Crystal, Space group, Method, "⟨d_NN⟩ (N site, 4-fold coordination) [Å]"
Al3 As3 In1 N1, "Pm, no. 6", DFT (r2SCAN), 2.062